(100)-oriented Ta2Ni3 surface (P4/nmm, tetragonal), film thickness 7.8 Å by HSEsol => work function φ 4.2 eV
W3MoGe2Si6 (C2/m), Al substituting for Si (next to 3 Mo, 5 Si and 2 W), 1 in 18 by DFT-r2SCAN => substitution energy E_sub -0.1 eV
(110)-oriented LaPtAuGa2 surface (P4/nmm, tetragonal), film thickness 6.6 Å by WC => density of states within about 0.2 eV of the Fermi energy 0.694 states/eV per atom
GdPdSb, (10-10) film, about 8 Å thick by DFT-HSE06 => maximum atom-resolved spin moment 7.108 μ_B
(010)-oriented La5YSb6 surface (C2/m, monoclinic), film thickness 6.8 Å by DFT-r2SCAN => average nearest-neighbor distance ⟨dNN⟩ 3.188 Å, height difference between the highest and lowest nuclei in the film 4.611 Å, minimum interatomic distance 3.157 Å
TiCoPtAl (R3m) by DFT-r2SCAN => maximum atom-resolved spin moment 1.667 μ_B
(110)-oriented Fe4Al3Si surface (P4/mmm, tetragonal), film thickness 9.9 Å by DFT-PBEsol => average nearest-neighbor distance ⟨dNN⟩ 2.402 Å, height difference between the highest and lowest nuclei in the film 8.518 Å, minimum interatomic distance 2.304 Å
Ru2CoAl3 (P4/nmm, tetragonal) by SevenNet-0 (machine-learned potential) => G_VRH 58.86 GPa, aggregate Young's modulus Y (VRH) 159.9 GPa, C11 274.4 GPa, C12 132.1 GPa, C13 157.2 GPa, C33 246.7 GPa
CdSnO3 (R3c, rhombohedral) by DFT-HSE06 => a 5.515 Å, lattice constant c 14.06 Å, density 7.510 g/cc, average nearest-neighbor distance ⟨dNN⟩ 2.077 Å, average bond length from Cd to its 3 closest atoms 2.205 Å; vs experiment: CdSnO3 (perovskite type, Pnma): density = 7.615 g/cm³ (X-ray cell volume)
Ca2PtPd3Ga4 (P-4m2, tetragonal) by DFT-PBEsol => a 4.090 Å, lattice constant c 10.92 Å
Sn3Si5Ge8 (Pm, monoclinic), Al substituting for Si (site 3 of 5), 1 of 10 replaced by DFT-HSE06 => theoretical maximum gap around the Fermi energy 0.445 eV, theoretical HOMO-LUMO energy gap ΔEHL 0.000 eV
TaPt (Pmma, orthorhombic) by EAM (force field) (remark: doubtful: it relaxed to a cell whose proportions differ from the given one's by over 8%) => average volume per atom 17 A^3/atom
Tl2ZrS3 (P21/m, monoclinic), neutral S vacancy (3-fold site), vs. pure elements, 24 atoms/cell by PET-OMat-S (machine-learned potential) (remark: doubtful: it includes the strain energy of another functional's geometry) => formation energy 3.4 eV
Y8BTe4S3 (R-3m, rhombohedral), neutral Te vacancy (site 1 of 2), supercell of 32 atoms by DFT-r2SCAN => average outward displacement of the defect's nearest neighbors -0.002 Å, maximum host-atom displacement 0.043 Å
In5AlAs6 (Pm), Sn substituting for In (site 5 of 5), 1 in 10 by DFT-r2SCAN (remark: doubtful) => substitution energy E_sub 1.2 eV
Hf2ZrAl (P4/mmm, tetragonal), neutral Al antisite on the Zr site, vs. pure elements, 32 atoms/cell by optPBE-vdW (remark: doubtful: it includes the strain energy of another functional's geometry) => formation energy -0.3 eV
Mn2ZnAl (P4/mmm, tetragonal) by DFT-r2SCAN => C13 72.73 GPa, C33 120.6 GPa, C44 103.8 GPa, maximum atom-resolved spin moment 3.260 μ_B, isotropic Poisson ratio (VRH) 0.220, isotropic aggregate VP 5.472 km s⁻¹
Ba4Ta2O9 (P63/m), Ge substituting for Ta, 1 in 4 by DFT-r2SCAN => a 6.041 Å, lattice constant c 16.53 Å, ⟨d⟩ from the doped site to its 3 NNs 1.830 Å, relative change in mean atomic volume -1.787 %
TaFePt2 (I4/mmm), (100) surface, 5.7 Å film by DFT-PBEsol => average nearest-neighbor distance ⟨dNN⟩ 2.670 Å, height difference between the highest and lowest nuclei in the film 3.817 Å, minimum interatomic distance 2.624 Å
21R-SiC (R3m, rhombohedral) by r2SCAN-L => theoretical maximum gap around the Fermi energy 2.138 eV, theoretical HOMO-LUMO energy gap ΔEHL 2.138 eV; vs experiment: band gap = 2.86 eV (21R, exciton energy gap, at 4.2 or 6 K)
(11-20)-oriented Au2SnSb surface (R-3m, rhombohedral), film thickness 8.1 Å by DFT-r2SCAN => surface energy σ 0.6 J/m^2
(11-20)-oriented Ti2V2CN3 surface (R-3m, rhombohedral), film thickness 7.4 Å by DFT-HSE06 (remark: doubtful: it includes the strain energy of another functional's geometry) => surface energy σ 2.6 J/m^2
Ba6Ni5O15 (R32, rhombohedral), Se substituting for Ni (site 2 of 3), 1 of 5 replaced by SCAN+rVV10 (remark: doubtful: it includes the strain energy of another functional's geometry) => substitution energy E_sub 0.4 eV
(11-20)-oriented Al5As3Sb2 surface (R3m, rhombohedral), film thickness 4.1 Å by DFT-PBEsol => valence band maximum below the vacuum level 5.4 eV